Computed values

Task: estimate the AFQMC result for ZnGeP2 (space group C222).
Answer: cohesion energy 3.323 eV/atom

Task: estimate the HSE12 result for InAl2As3 (space group Imm2, orthorhombic) (-3.6% biaxial strain in the (001) plane, other dimensions held).
Answer: calculated E_gap 2.03 eV

Task: estimate the r²SCAN result for PdNiGe2 (space group Pmc21) (on the lattice of CoNiGe2).
Answer: electron-phonon coupling strength λ 0.230 and conduction-electron mean free path at 300 K 14.20 nm

Task: estimate the PET-OMat-S (machine-learned potential) result for MoV3C4 (space group Pmm2, orthorhombic).
Answer: volume 11.8 Å^3/atom

Q: What does GGA-PBEsol give for GaAl5P6 (space group Pmm2, orthorhombic)?
A: The arithmetic mean of the Voigt and Reuss shear moduli is 46.95 GPa, the Hill Young's modulus EH is 119.3 GPa, the Poisson's ratio (Voigt–Reuss–Hill average) is 0.271, the Vickers hardness (empirical model) is 7.090 GPa and the polycrystalline longitudinal elastic wave velocity vl is 7.509 km/s.

Task: estimate the rev-vdW-DF2 result for 1T-TaSe2.
Answer: average DOS within approximately ±0.2 eV of the Fermi level 0.527 states/eV per atom and average electron speed at the Fermi level 5.151 10⁵ m/s

Task: estimate the r2SCAN+D3(BJ) result for COTe (space group R3m, rhombohedral).
Answer: lowest zone-centre optic mode frequency (negative when imaginary) 80.80 cm⁻¹

Task: estimate the HSE result for MgZn2O3 (space group Immm, orthorhombic).
Answer: ΔEf -1.60 eV/atom

Q: What does HSE give for Pd4Se (space group P-421c, tetragonal) (+3.6% uniaxial strain along [001])?
A: The average DOS within approximately ±0.2 eV of the Fermi level is 0.345 states/eV per atom, the E_strain is 5.370 meV/atom and the stress along the uniaxial loading direction (positive for tension) is 2.814 GPa.

Q: What does r²SCAN give for CuSiAsSe (space group R3m, rhombohedral)?
A: The volume is 20.7 Å^3/atom.

Q: What does WC give for Mg2SiSn (space group I4/mmm, tetragonal)?
A: The average DOS within approximately ±0.2 eV of the Fermi level is 0.366 states/eV per atom and the average electron speed at the Fermi level is 11.15 10⁵ m/s.

Q: What does GGA-PBEsol give for ZrPbO4 (space group I-4m2, tetragonal)?
A: The static dielectric constant κ is 14.7.

Task: estimate the TM result for Zr2N (space group I41/amd).
Answer: volume 16.3 Å^3/atom

Task: estimate the PET-OMAD-S (machine-learned potential) result for Nb5Hf (space group C2/m) (on the lattice of Nb5V) (remark: without LO-TO splitting).
Answer: highest-frequency Γ mode without LO–TO splitting 202 cm⁻¹

Task: estimate the r²SCAN result for Ag3AsSe4 (space group P-43m, cubic).
Answer: ΔEf -0.07 eV/atom

Task: estimate the RPA@r2SCAN result for alpha-MgSO4.
Answer: ΔEf -2.15 eV/atom
Experiment gives MgSO4 (Cmcm) a formation enthalpy of -2.2195 eV/atom (298 K).